DFT results

ωB97M-V//PBE0-D3(BJ) predicts that the gas-phase reaction Al(acac)3 + H2O → Al(OH)(acac)2 + Hacac (acac: acetylacetonato) (remark: not checked against measurements) has a ΔH_rxn at 298 K of 83.9 kJ mol⁻¹, a Gibbs energy change on reaction at 298 K and 1 bar of 63 kJ mol⁻¹, a Gibbs energy change on reaction at 500 K and 1 bar of 48 kJ mol⁻¹ and a Gibbs energy change on reaction at 700 K and 1 bar of 33 kJ mol⁻¹.
harmonic transition-state theory on optB88-vdW//rev-vdW-DF2 gives the reaction CH3N(CH2)CH2CN(CH3)CH3* + O* → CH3N(CH)CH2CN(CH3)CH3* + OH* on Ni(111) (remark: the same calculation in rev-vdW-DF2 missed its lab check on barriers) a log10 of the forward reaction rate per site in s⁻¹ at unit coverages and 200 °C of -0.4, a log10 of the forward reaction rate per site in s⁻¹ at unit coverages and 300 °C of 2.1, a log10 of the forward reaction rate per site in s⁻¹ at unit coverages and 400 °C of 3.8 and a lg(k_rev/s⁻¹) at 300 °C, site-normalised, unit coverages of 4.5.
transition-state theory on HSE06-D3(BJ)//r2SCAN+rVV10 gives the reaction O-H* + TaCl5 → O-TaCl4* + HCl (first ligand exchange) on α-Al2O3(0001), hydroxylated, 15.3 bridging OH groups/nm² (1.37 nm² slab cell) (remark: r2SCAN+rVV10 missed its lab check on barriers; a lower path may exist) a common logarithm of the rate constant in s⁻¹ for going from an intermediate over the barrier at 100 °C of 2.6, a common logarithm of the rate constant in s⁻¹ for going from an intermediate over the barrier at 200 °C of 4.9, a common logarithm of the rate constant in s⁻¹ for going from an intermediate over the barrier at 300 °C of 6.4 and a common logarithm of the rate constant in s⁻¹ for going from an intermediate over the barrier at 400 °C of 7.4.
GGA-PBEsol predicts that antipolar orthorhombic (Pbca) HfO2 with La on 3.12% of the cation sites, Al on 3.12% of the cation sites and compensating vacancies on 1.56% of the O sites (stress-free, one quasi-random Hf30LaAlO63 cell) (remark: not checked against measurements) has a relative energy with respect to the ferroelectric Pca2_1 phase of -18.8 meV per formula unit.
r2SCAN+rVV10 on rescaled rev-vdW-DF2 geometries predicts that Mo in place of one Ru atom in the top plane of the Ru(10-10) surface (remark: the same calculation in rev-vdW-DF2 missed its lab check on pure metals) has a formation energy of substitutional Mo on the Ru site (referenced to the elemental solids) of -0.36 eV and a seg. energy (ref. like site at depth 4.6 Å, negative favors this site) of -0.12 eV.
PBE0-D3(BJ)/SMD//B3LYP-D4 predicts that aqueous H2O2 oxidation of the Si–H bond in the SiGeSn model cluster Si(SiH3)(SnH3)(OH)–H (oxidation by a one-step mechanism, 1 mol dm⁻³ etchant, 3 explicit water molecules added) (remark: this method missed its lab check) has a ΔG of the reactant complex vs. separated reactants (25 °C) of 14.8 kJ mol⁻¹, a Gibbs energy of activation Δ‡G from separate reactants (T = 25 °C, making Si–O and H–O, breaking Si–H and O–O, transferring 3 H) of 123.4 kJ mol⁻¹ and a ΔG_PC relative to isolated reactants (T = 25 °C) of -418.4 kJ mol⁻¹.
RPBE-D3//r2SCAN+rVV10 predicts that SiCl4 adsorbed on amorphous Si3N4 with 4.3 NH2 and 4.3 NH per nm² (coverage 0.86 per nm², intact) (remark: not checked against measurements; one small patch, and a learned potential made the glass; the surface is metastable, as it has a lower form; a bond of the surface opens) has an adsorption energy (negative if bound) of -0.87 eV.
LAK + Boltzmann transport predicts that fcc Al(111) with a F coverage of 8.1 atoms/nm², randomly deposited and annealed (mean of 2 realizations, slab cross-section 111 Å²) (remark: the same calculation in r2SCAN missed its lab check) has a diffuse scattering fraction 1 - p (0 for specular scattering) of 0.867 and a thickness-normalised excess resistivity Δρ·d for one surface of a thick film of 8.38 μΩ cm nm.
PBEsol on HSE06 geometries predicts that interstitial C in zinc-blende SiGe [F-43m] (an ordered alloy, charge +1, spin 1/2, about C2v symmetry, nucleus: Si with 4 Ge at 2.38 to 2.40 Å, 6.94 Å from the atom with the most spin, mean of 4 alike) (remark: sensitive to the k-mesh; the isotropic part lacks core polarization) has a ²⁹Si isotropic hyperfine coupling constant of -2.53 MHz and an anisotropic part b of the silicon-29 hyperfine interaction (where A∥ = a + 2b) of 0.06 MHz.
PBEsol + Landauer transport predicts that the CsCl-type RuAl(110) / Si (7.9 atoms/nm²) / CsCl-type RuAl(110) stack (bottom-up layer sequence, 0° between close-packed rows) (remark: the same calculation in r2SCAN missed its lab check on sharp joins of pure metals; an idealized interface) has an areal resistance of 1.64 fΩ m², a R̄ of 69.2 % and an area-normalized Landauer conductance of 0.4208 ×10¹⁵ S/m².
optB88-vdW//r2SCAN+rVV10 predicts that the reaction O-H* + MoOF4 → O-MoF4(OH)* on Cu2O(100) with 5.6 bridging OH per nm² (a model of copper's native oxide) (1.43 nm² cell) (remark: r2SCAN+rVV10 missed its lab check on barriers; an electron probably moves on adsorption) has an activation barrier from the adsorbed state of 1.19 eV.
rev-vdW-DF2 gives an isolated Rh adatom on the bare ZrN(100) surface (remark: the same calculation in r2SCAN+rVV10 missed its lab check on barriers; the program warned about an electronic state) a hopping barrier along the easiest diffusion direction of 0.843 eV.